Simulation summary

| Crystal | System | Functional | Remark | Average ICOHP of the Cl-Sr bonds for added Cl coordinated to 1 Sr [eV] | Mean Cl-Sr bond order (ICOBI) for added Cl bonded to 1 Sr |
|---|---|---|---|---|---|
| hydroxylated, reconstructed tetragonal SrTiO3(001) with a SrO termination, twofold Sr-bridging OH and lattice OH, after adsorbing 6.6 HCl per nm² | surface area of 1.21 nm² per cell | r2SCAN+rVV10 | a rebuilt layer, which a real surface needn't reach; from a provisional projection | -1.41 | 0.20 |